Computed values

InGaZnO4 (amorphous), Zn atom (bonded to 4 O at 1.89 to 2.01 Å) (the higher in coupling of 2 such), defect-free, melt-quenched sample 6
functional: LAK on r2SCAN geometries
remark: such values missed their lab check; a learned potential made the glass
C_Q(⁶⁷Zn): 29.3 MHz